DFT-r2SCAN gives tetragonal Rh$_{4}$Pt$_{4}$Sn [I4/mmm] a bare Drude plasma energy of 5.60 eV, a smallest principal Drude plasma energy ħω_p of 5.48 eV, a LSPR quality factor −ε′/ε″ (λ = 633 nm) of 0.65, a total solar absorptance of an opaque surface of 25 %, a daylight transmittance of a 10 nm film of 17 % and a spectral width of the hyperbolic regime of 0.00 eV.
DFT-r2SCAN predicts that tetragonal Cu$_{3}$NiS$_{4}$ [I$\bar{4}$2m] has an ε$_{2}$^inter(0.5 eV) of 51, an ε$_{2}$^inter(0.75 eV) of 48, an ε$_{2}$^inter(1 eV) of 27, an ε$_{2}$^inter(1.25 eV) of 12, an ε$_{2}$^inter(1.5 eV) of 5.8 and an ε$_{2}$^inter(2 eV) of 2.3.
DFT-r2SCAN gives rhombohedral Hf$_{4}$C$_{2}$Te [R$\bar{3}$m] a number of 5d electrons per hafnium atom in filled states of 2.9, a number of 2p electrons per carbon atom in filled states of 3.4, a centroid of the occupied C 2p PDOS (E$_{F}$ = 0) of -3.78 eV, a number of 5s electrons per tellurium atom in filled states of 1.6, a centroid of the occupied Te 5s PDOS (E$_{F}$ = 0) of -12.77 eV and a number of 5p electrons per tellurium atom in filled states of 4.4.
DFT-r2SCAN predicts that HgIn8 [I4/mmm] has an optical dielectric constant (real part, 633 nm) of -38 and an imaginary part of the relative permittivity at 633 nm of 17.
r²SCAN+U gives monoclinic Cu$_{2}$FeF$_{6}$ [P2$_{1}$/c] a number of 3d electrons per copper atom in filled states of 9.1, a normalized first moment of the occupied Cu 3d projected density of states about the VBM of -4.76 eV, a number of 3d electrons per iron atom in filled states of 6.1, a normalized first moment of the occupied Fe 3d projected density of states about the VBM of -3.52 eV, a number of 2p electrons per fluorine atom in filled states of 5.7 and a normalized first moment of the occupied F 2p projected density of states about the VBM of -5.29 eV.
DFT-r2SCAN gives Cs3Zn2PaO6 [P-3m1] an electric field gradient V$_{zz}$ at O of 4.54 ×10²¹ V/m², an asymmetry parameter of the electric field gradient at O of 0.48, an unsigned quadrupole coupling constant (QCC) of O of 2.81 MHz and a maximum oxygen nuclear quadrupole resonance (NQR) frequency of 0.809 MHz.
DFT-r2SCAN gives trigonal CsHg(SO$_{4}$)$_{2}$ [P$\bar{3}$] a closest S–O contact distance of 1.46 Å, a closest Hg–O contact distance of 2.30 Å and a closest Cs–O contact distance of 3.13 Å.
r²SCAN+U gives herbertsmithite (Cu$_{3}$Zn(OH)$_{6}$Cl$_{2}$) an energy above hull (E$_{hull}$) of 0.0 meV/atom and a D$_{calc}$ of 3.76 g/cm^3.
DFT-r2SCAN gives Ba2PtIn2 [C2/m] (remark: metallic, and in good metals electrons carry most of the heat) a ratio of bulk modulus to shear modulus of 2.57, a speed of sound (longitudinal) of 2.65 km s⁻¹, a transverse speed of sound of 1.34 km s⁻¹, an average speed of sound of 1.50 km s⁻¹, a Debye temperature T$_{D}$ of 140 K and a minimum lattice thermal conductivity of 0.29 W m⁻¹ K⁻¹.
DFT-r2SCAN gives monoclinic AgVS$_{2}$ [C2/m] a mean atomic volume of 19.2 A^3/atom.
DFT-HSE06 predicts that NaNi2AtO6 [R3] has a calculated band-gap energy of 1.58 eV.
DFT-r2SCAN gives orthorhombic CaMgPtGa [Cmc2$_{1}$] an unsigned quadrupole coupling constant (QCC) of Mg of 7.54 MHz, a maximum magnesium nuclear quadrupole resonance (NQR) frequency of 2.24 MHz, an electric field gradient V$_{zz}$ at Ga of 3.86 ×10²¹ V/m², an asymmetry parameter of the electric field gradient at Ga of 0.65, an unsigned quadrupole coupling constant (QCC) of Ga of 15.9 MHz and a maximum gallium nuclear quadrupole resonance (NQR) frequency of 8.52 MHz.
DFT-r2SCAN predicts that rhombohedral Y$_{3}$Rh$_{2}$ [R$\bar{3}$] has a shear modulus of elasticity of 23.2 GPa, an elastic modulus (E) of 63.4 GPa, a ν of 0.37, a D$_{calc}$ of 6.72 g/cm^3, a bulk modulus of 80.3 GPa and a universal elastic anisotropy (A$_{U}$) of 0.22.
DFT-r2SCAN gives trigonal AuRhTeO6 [#163] an energy above hull (E$_{hull}$) of 105 meV/atom, a cohesive energy per atom of 3.78 eV per atom, a D$_{calc}$ of 8.11 g/cm^3 and a ΔE$_{f}$ with SOC of -0.653 eV per atom.
DFT-r2SCAN predicts that PmCuMgSe3 [P21/m] has a mean atomic volume of 22.2 A^3/atom.
r²SCAN+rVV10 predicts that Na2Pb2InBr7 [Imm2] has a m$_{h}$* along c of 0.19 m_e and a m$_{h}$* (∥ a) of 0.27 m_e.